{"formula": "Pb impurity in Au", "xc": "r2SCAN meta-GGA", "rate of change of γ_SF with solute content [mJ/m² per at.%]": -5.469, "stacking-fault energy γ_SF of the unalloyed metal [mJ/m²]": 32.428, "volume increase per atom of solute in solid solution [Å³]": 10.129}
{"formula": "NiAs on AlP(001)", "xc": "r2SCAN meta-GGA", "γ_int [J m-2]": 1.16}
{"formula": "YCu₂ contact on CdS (0001̄)", "xc": "r2SCAN with HSE06 band edges", "remark": "this method failed its lab check", "Schottky barrier Φ_n [eV]": 0.33, "Schottky barrier Φ_p [eV]": 1.83}
{"formula": "crystalline Ti₃Tl/amorphous ZrO₂", "xc": "r2SCAN with HSE06 band edges", "remark": "a learned potential made the glass; doubtful", "Schottky barrier Φ_p [eV]": 4.293}